With HSE06, we obtain for Cs2KCo3Se6 (C2/m) a ρ of 5.765 g/cm^3, a ⟨d_NN⟩ of 2.678 angstrom, a lattice parameter a of 6.424 angstrom, a lattice parameter b of 11.13 angstrom, a lattice constant c of 7.993 angstrom and a conventional-cell β of 105.6 degrees.